compound; system; theory; remark; built-in voltage (top electron barrier minus bottom, at zero displacement field) [V]
polar o-phase (Pca21) Hf₀.₅Zr₀.₅O₂ (111) layer between two grounded Pt (111) contacts; 6 cation planes thick, ordered alloy, fcc Pt strained to fit the film, abrupt single-domain model, polarization counted from cubic fluorite, with Si in place of all the outermost cations at its top interface; r2SCAN+rVV10; "not checked against measurements; an electrode reconstructed; rough, as the potential in the film isn't linear; such voltages were far off in lab checks, mostly with the wrong sign"; 0.58
a shorted capacitor of polar (Pca21) Hf0.5Zr0.5O2 (001) between Ti-ended TiN(111) electrodes; 8 cation planes thick, ordered alloy, rock-salt TiN strained to fit the film, abrupt single-domain model, polarization counted from cubic fluorite, with Pt in place of the metal of the electrode's first plane at its top interface; TASK on r2SCAN+rVV10 geometries; "not checked against measurements; an electrode reconstructed; such voltages were far off in lab checks, mostly with the wrong sign"; 2.17